Calculated properties

- aniline/Ni(100) adsorption system with a clean substrate surface, coverage 1.04 per nm², intact: vdW-DF2 closest bonding distance of adsorbate C to surface Ni 2.10 Å
- amorphous Si3N4 with 4.3 NH2 and 4.3 NH per nm², band of the antisymmetric C-H stretch of CH3 bonded to N (the 3rd highest in wavenumber of 3 such; 3 modes per cell) at the reacting site after the step N-H* + Hf(NMe2)4 → N-Hf(NMe2)3* + HNMe2, 1.2 nm² cell: r²SCAN+rVV10 (remark: not checked against measurements; one small patch, and a learned potential made the glass; the product may have lower forms) surface-normal component of the infrared intensity per cell 27 km/mol
- gas-phase reaction of Ni(CO)₃ with HF giving the oxidative-addition product NiHF(CO)₃: ωB97X-D3(BJ) (remark: the path may end in a higher isomer of the product) entropy of reaction at 298 K and 1 bar -127.7 J/(mol K), reaction zero-point energy change ΔE_ZPE 1.1 kJ mol⁻¹
- gaseous Sn(SH)4, name: tetrakis(sulfanyl)tin: binary-encounter-Bethe (BEB) theory on G0W0 levels//ωB97X-D3(BJ) (remark: not checked against measurements) incident electron energy at maximum ionization cross section 59 eV
- pristine Ir(111), C atom (in CH3; bonded to 3 H, and to Ir of the surface) of the adsorbed product of the step OMe* → O* + CH3* (earlier: OMe is adsorbed alone), coverage 0.98 per nm²: PBEsol ΔSCF on r²SCAN+rVV10 geometries (remark: not checked against measurements; the product may have lower forms) core-level C 1s binding-energy shift (relative to C bonded to 3 H and O in gaseous MeOH, after adding the adsorbate-free surface's work function) -4.24 eV
- iron (No. 229), B bound to a monovacancy, ferromagnetic, B next to 14 Fe, including the vacancy's formation, B taken from B2H6 with release of H2: PBEsol on rescaled RPBE geometries (remark: not checked against measurements) heat of solution without zero-point correction 0.67 eV, ZPE-corrected solution energy (ZPE from RPBE) 0.27 eV
- O-vacancy defect near the Hf₀.₅Zr₀.₅O₂(100) (orthorhombic)/Al₂O₃ (amorphous) interface, 3.4 Å into the amorphous Al2O3 from interface 1, at a site bonded to 3 Al: HSE06 (remark: one site in one model; shallow levels aren't counted; the defect moves or rebonds away from this site; a lower structure may be missing) stable charge state with the Fermi level at the VBM of orthorhombic Hf₀.₅Zr₀.₅O₂ 2 e, lowest-energy charge state with the Fermi level at the conduction-band minimum of orthorhombic Hf₀.₅Zr₀.₅O₂ 0.00 e
- zirconium silicate (No. 141), Hᵢ–Y_Zr pair, charge -1, spin 1/2, about C1 symmetry, nucleus: O with 1 Si at 1.61 Å and 2 Zr at 2.18 to 2.20 Å, 2.2 Å from the atom with the most spin: PBEsol on HSE06 geometries (remark: this charge is never the stable one) isotropic part of the ¹⁷O hyperfine tensor 5.88 MHz, ¹⁷O dipolar hyperfine coupling T (A∥ = a_iso + 2T) -0.88 MHz, spin density integrated over the atom's Voronoi cell 0.033 electrons
- six-coordinate site of α-AlF₃(01-12), ligand transfer F* + SiCl(CH3)3 → Cl* + SiF(CH3)3, which hands Cl to a top Al atom (originally bonded to 6 F), 1.92 nm² cell: r²SCAN+rVV10 ZPE correction to the activation energy from the adsorbed state -0.04 eV, zero-point vibrational energy correction to the TS energy, with separated reactants as the zero of energy -0.03 eV, zero-point energy change upon adsorption prior to reaction 0.01 eV
- W(110)-(2×1) with 0.5 ML of O in threefold hollow sites, Mo atom (in C5MoO5; bonded to 5 C, and to O of the surface) of reacted Mo(CO)6 (split into C5MoO5 (on O) and CO (on W)), coverage 0.88 per nm²: RPBE ΔSCF on r²SCAN+rVV10 geometries (remark: its lab check passed, but had no case like this; its calibration, in a metal, may not carry over; other products may be lower; less sure for a transition metal in a compound) BE(Mo 3d5/2) relative to the Fermi edge with single-line experimental calibration 228.11 eV
- amorphous In-Ga-Zn oxide (In:Ga:Zn = 5:1:3), O atom (bonded to 3 In and 1 Zn; 2.44 Å from the defect) at an O vacancy (charge +2; the missing O was bonded to 2 In and 2 Zn; nearest metals In at 2.1 Å, Zn at 2.2 Å, In at 2.6 Å, Zn at 2.8 Å and In at 3.4 Å): r2SCAN (remark: such values missed their lab check; a learned potential made the glass) ¹⁷O QCC (C_Q) 4.40 MHz, quadrupolar asymmetry parameter η_Q 0.51
- α-Al2O3 (R-3c), Ge on Al's site next to Hf on Al's site, charge +1, spin 1/2, about C3 symmetry, nucleus: Ge with 3 O at 1.83 Å, part of the defect and with the most spin: r²SCAN on HSE06 geometries (remark: this charge is never the stable one) C_Q(⁷³Ge) 15.9 MHz, spin density integrated over the atom's Voronoi cell 0.398 electrons